Computed values

gaseous W(NtBu)2, name: bis(tert-butylimido)tungsten | G0W0@ωB97X-D3(BJ)//ωB97X-D3(BJ) (remark: not checked against measurements; spin-contaminated) | binding energy of occupied level 7 (counted from the highest, with levels of like energy grouped): 12.6 eV | binding energy of occupied level 8 (counted from the highest, with levels of like energy grouped): 12.9 eV | binding energy of occupied level 9 (counted from the highest, with levels of like energy grouped): 13.1 eV | binding energy of occupied level 10 (counted from the highest, with levels of like energy grouped): 13.9 eV | binding energy of occupied level 11 (counted from the highest, with levels of like energy grouped): 15.1 eV | binding energy of occupied level 12 (counted from the highest, with levels of like energy grouped): 15.3 eV